1. LaPdSb2 (No. 129), neutral antimony monovacancy (V_Sb), in the antimony-rich limit: r²SCAN formation energy 1.23 eV